Relaxed structures from a DFT study of a Si dangling bond (backed by three N) near the interface of Si3N4 on GaN(1-100)

They can include metastable forms and reference structures, such as a clean host or a free molecule. Learned potentials proposed many of the starting structures, and made any amorphous part.

A reaction's end (Ga80H19N150Si50, net moment 1 μB), relaxed in HSE06:
299
Lattice="12.7344 0 0 0 10.3688 0 -0.7444 -0.0573 24.4299" pbc="T T T"
Ga 7.789 2.597 0.449
Ga 4.688 2.423 0.451
Ga 10.943 2.442 0.529
N 4.563 4.471 0.526
N 1.431 9.612 0.618
Ga 1.469 2.532 0.662
N 10.831 4.46 0.749
N 1.297 4.58 0.698
N 7.695 4.612 0.696
N 10.847 9.694 0.693
Ga 1.282 7.69 0.91
Ga 10.839 7.729 0.93
Ga 4.559 7.753 0.93
N 4.739 9.694 0.854
Ga 7.719 7.715 0.961
N 7.774 9.653 0.977
N 9.34 1.952 1.542
Ga 12.544 10.338 1.52
N 3.099 1.933 1.598
N 12.546 1.923 1.555
N 6.258 1.992 1.576
Ga 2.958 5.138 1.575
Ga 3.036 10.342 1.637
Ga 9.358 0.014 1.735
Ga 6.108 5.13 1.683
Ga 9.282 5.14 1.737
Ga 12.446 5.147 1.691
N 2.918 7.088 1.749
Ga 6.227 0.056 1.791
N 6.108 7.066 1.835
N 12.419 7.105 1.845
N 9.286 7.078 1.876
Ga 12.526 2.542 3.434
Ga 3.028 2.561 3.444
Ga 9.344 2.557 3.443
N 2.975 4.515 3.437
N 12.531 9.72 3.42
Ga 6.188 2.572 3.452
N 6.134 4.511 3.506
N 9.31 4.497 3.544
N 12.496 4.494 3.51
N 2.983 9.7 3.47
Ga 2.943 7.736 3.566
Ga 6.136 7.752 3.617
Ga 9.317 7.752 3.645
Ga 12.483 7.761 3.617
N 6.175 9.715 3.583
N 9.362 9.715 3.551
N 1.405 1.933 4.365
N 4.598 1.932 4.404
N 7.767 1.933 4.409
N 10.941 1.927 4.389
Ga 1.376 5.14 4.4
Ga 4.541 5.155 4.425
Ga 1.381 10.348 4.378
Ga 4.56 10.35 4.436
Ga 10.968 10.347 4.422
Ga 10.915 5.141 4.458
Ga 7.722 5.153 4.459
N 1.358 7.099 4.476
N 4.529 7.108 4.487
N 7.718 7.104 4.525
N 10.907 7.097 4.529
Ga 7.77 10.353 4.47
Ga 1.392 2.557 6.231
N 1.386 4.509 6.249
N 1.381 9.7 6.224
Ga 4.58 2.569 6.255
Ga 7.758 2.564 6.267
Ga 10.941 2.55 6.256
N 4.559 4.52 6.264
N 7.729 4.512 6.288
N 10.917 4.501 6.291
Ga 1.369 7.739 6.297
Ga 7.728 7.747 6.339
Ga 10.913 7.736 6.34
Ga 4.547 7.751 6.309
N 4.555 9.707 6.261
N 7.764 9.702 6.284
N 10.959 9.695 6.261
Ga 6.158 -0.017 7.16
N -0.191 1.914 7.183
N 2.981 1.932 7.176
N 6.163 1.938 7.203
N 9.353 1.919 7.192
Ga -0.209 5.13 7.19
Ga 9.319 5.137 7.222
Ga 2.972 5.151 7.196
Ga 6.143 5.156 7.216
N -0.218 7.087 7.212
N 2.958 7.105 7.21
N 6.13 7.111 7.235
N 9.313 7.091 7.241
Ga -0.188 10.328 7.188
Ga 2.96 10.345 7.166
Ga 9.365 10.333 7.177
Ga -0.184 2.526 9.046
Ga 9.356 2.543 9.049
Ga 2.99 2.578 9.025
N -0.204 4.478 9.025
N 2.992 4.526 9.04
Ga -0.236 7.716 9.036
Ga 2.961 7.752 9.032
N -0.173 9.673 9.025
N 2.975 9.708 8.993
N 6.164 9.721 8.969
N 9.362 9.675 8.99
Ga 6.17 2.587 9.06
N 6.149 4.53 9.053
N 9.299 4.492 9.06
Ga 9.293 7.719 9.073
Ga 6.135 7.765 9.064
Ga 4.578 0.028 9.859
Ga 1.386 5.123 9.95
Ga 10.917 5.084 9.944
N 10.898 7.039 9.932
N 1.363 7.082 9.925
Ga 7.768 10.344 9.869
Ga 10.954 10.277 9.931
N 1.428 1.902 9.981
N 7.768 1.938 9.99
N 10.958 1.863 9.969
N 4.561 1.988 10.002
Ga 7.713 5.147 10.035
Ga 4.581 5.171 10.007
N 4.538 7.124 9.975
N 7.694 7.099 10.02
Ga 1.413 10.317 9.978
N 7.772 9.678 11.636
N 4.636 9.774 11.63
N 10.903 4.381 11.745
Ga 1.311 7.73 11.723
N 10.968 9.569 11.729
Ga 10.986 2.435 11.828
Ga 1.47 2.512 11.827
N 1.419 4.456 11.769
Ga 10.84 7.627 11.758
Ga 4.486 7.82 11.776
N 1.478 9.682 11.822
Ga 7.802 2.587 11.851
Ga 4.572 2.67 11.866
N 7.656 4.537 11.897
N 4.612 4.617 11.876
Ga 7.644 7.755 11.87
Ga 6.239 0.042 12.536
N 6.178 1.961 12.642
N -0.277 6.928 12.592
Ga 9.367 10.132 12.628
Ga 3.156 -0.03 12.737
Ga -0.226 4.939 12.685
N 9.248 6.927 12.724
N 2.853 7.101 12.704
N 9.382 1.727 12.783
N -0.08 1.843 12.754
Ga 9.333 4.945 12.771
Ga 2.945 5.165 12.755
Ga -0.17 10.194 12.83
N 6 7.368 12.926
N 3.043 1.929 12.975
Ga 6.12 5.297 13.036
H 6.171 2.139 13.646
N 3.842 9.177 14.122
Si 2.655 8.007 14.21
N 8.982 9.172 14.216
N -0.291 4.059 14.346
Si -0.296 7.383 14.252
Si 5.452 8.554 14.341
Si -0.093 2.396 14.449
N 9.296 3.882 14.362
N 3.165 4.351 14.408
Si 9.251 7.499 14.401
N 6.387 9.957 14.361
Si 9.584 2.194 14.498
Si 2.911 2.667 14.646
N 1.012 8.486 14.584
N 10.861 7.353 14.862
N 6.007 5.002 14.987
N 11.174 1.798 15.093
Si 7.889 10.027 15.185
N 1.403 2.155 15.398
N 0.301 6.305 15.421
H 10.954 9.569 15.433
H 11.176 0.883 15.525
Si 4.466 4.432 15.522
N 8.402 6.312 15.475
N 8.601 1.218 15.621
N 2.849 7.207 15.688
N 5.56 7.581 15.743
N 4.264 2.665 15.808
Si 9.176 4.681 15.846
Si -0.36 4.84 15.844
H 10.922 7.199 15.861
Si 6.743 6.31 16.026
Si 1.247 7.494 16.091
H 11.351 9.696 16.051
H 7.325 3.521 16.469
N 10.774 4.862 16.51
N 7.692 9.043 16.55
Si 4.176 7.136 16.682
H 6.717 8.797 16.68
N 2.208 0.119 16.92
N 8.258 3.553 16.875
N 4.245 5.392 16.976
Si 1.609 1.769 17.143
H 1.567 4.891 17.125
N 0.631 4.518 17.237
Si 8.656 1.878 17.29
Si 4.41 2.255 17.472
N 0.776 8.047 17.576
H 9.9 9.786 17.634
N 6.598 6.266 17.884
Si 1.033 9.739 17.898
N 4.771 0.616 18.03
Si 8.518 9.47 17.959
N 12.05 9.96 18.016
N 2.837 2.536 18.141
Si 10.858 5.347 18.122
N 3.835 8.112 18.077
Si 3.424 9.855 18.108
N 5.61 3.307 18.23
Si 5.357 5.105 18.24
N 7.728 0.674 18.297
N 0.231 2.012 18.278
N 10.096 2.117 18.288
N 10.901 7.042 18.317
Si 12.078 8.216 18.5
Si 11.497 1.065 18.74
Si 0.363 3.713 18.726
H 2.33 6.205 18.859
Si 6.2 0.288 19.022
N 9.328 5.137 18.972
N 8.447 8.074 18.964
N 11.567 4.228 19.241
Si 6.841 7.513 19.27
N 2.097 9.854 19.262
Si 9.956 3.525 19.412
Si 9.527 6.843 19.393
Si 3.418 7.011 19.409
N 6.031 9.017 19.397
N 4.764 5.868 19.703
Si 5.789 2.784 19.899
Si 2.75 2.902 19.86
N 1.563 4.187 19.917
H 7.504 4.361 19.89
N -0.142 8.36 20.105
H 5.346 8.948 20.145
N 11.043 0.467 20.385
N 6.011 1.188 20.504
N 4.308 3.283 20.495
Si 1.487 8.929 20.538
N 6.953 3.851 20.582
N 2.823 7.833 20.817
N 9.446 2.838 20.935
N 2.107 1.829 21.002
H 12.063 3.365 20.962
N 9.966 6.892 21.012
N 6.87 7.238 21
Si 4.779 4.811 21.108
H 10.677 6.187 21.22
Si 11.873 9.512 21.181
H 6.967 6.279 21.291
H 2.763 1.158 21.374
Si 1.748 4.988 21.469
Si 10.614 1.718 21.568
N -0.644 2.546 21.558
N 0.694 9.788 21.817
Si 8.017 3.242 21.875
N 3.35 5.226 21.877
Si 0.95 2.329 22.153
Si 5.884 1.02 22.295
N 1.164 6.393 22.368
Si 9.774 7.831 22.39
Si 6.935 8.274 22.441
H 11.567 3.917 22.475
Si 2.626 7.446 22.505
N 10.973 9.059 22.538
N 8.511 9.038 22.648
N 1.211 3.925 22.663
N 5.58 4.856 22.68
N 5.742 9.598 22.668
N 7.113 2.113 22.904
N 8.446 4.608 22.855
N 11.452 4.859 22.865
N 2.689 9.183 23.107
N 10.132 1.325 23.202
N 4.429 1.259 23.302
Si 0.33 5.203 23.432
Si 4.076 5.297 23.431
Si 9.831 10.023 23.389
Si 1.22 10.085 23.39
Si 6.994 5.339 23.52
Si 4.186 9.926 23.53
N 1.022 1.394 23.563
Si 9.95 5.162 23.58
N 6.893 7.035 23.643
N 9.882 6.823 23.735
N 3.75 6.928 23.682
H 0.003 6.816 24.086
H 6.972 9.852 24.423
